At the PBE level, Sr$_{3}$Ti$_{2}$SnO$_{9}$ (P4/mmm) (remark: doubtful) shows a hole mass (harmonic mean over directions) of 1.179 m_e.

According to PBE, Rb$_{2}$CdHfSe$_{4}$ (P-6m2) (+1.5% biaxial strain parallel to (0001)) has a computed band gap of 0.0 eV.